| Compound | Symmetry | Method | Calculated density [g/cm3] | avg. NN distance rNN [Å] | Length of lattice vector a [Å] | Cell parameter along the b axis [Å] | c-axis lattice parameter [Å] | ∠(a, c) of the conventional cell [°] |
|---|---|---|---|---|---|---|---|---|
| ZnCd7S2Se2Te4 | Pm, monoclinic | PBEsol | 5.591 | 2.610 | 7.565 | 4.369 | 14.46 | 100.1 |
| Cs2TiBrI4Cl | Cm, monoclinic | LDA | 4.912 | 2.835 | 10.80 | 10.79 | 7.611 | 134.4 |